DFT results

Crystal	Space group	Case	Theory	Remark	Isotropic component of the germanium-73 hyperfine tensor [MHz]	Anisotropic ⁷³Ge hyperfine coupling constant b (A∥ = a + 2b) [MHz]
zinc-blende Si0.5Ge0.5	F-43m	Ge_{i}, an ordered alloy, charge +1, spin 1/2, about Cs symmetry, nucleus: Ge with 3 Si at 2.39 to 2.42 Å and 1 Ge at 2.48 Å, 3.19 Å from the atom with the most spin	DD-PBE0 on HSE06 geometries	this charge is never the stable one; the isotropic part lacks core polarization	-18.3	-1.20
rutile germania	P4_2/mnm	V_{Ge}, charge -3, spin 1/2, about C1 symmetry, nucleus: Ge with 6 O at 1.76 to 1.98 Å, 4.33 Å from the atom with the most spin	HSE06	the isotropic part lacks core polarization	1.20	0.01
germanium	-	B_{Ge}-V_{Ge} associate, at the measured lattice, charge 0, spin 1/2, about Cs symmetry, nucleus: Ge with 4 Ge at 2.44 to 2.47 Å, 4.11 Å from the atom with the most spin, mean of 2 alike	HSE06	sensitive to the k-mesh; rough, as it's sensitive to the k-mesh; the isotropic part lacks core polarization	-15.1	-2.06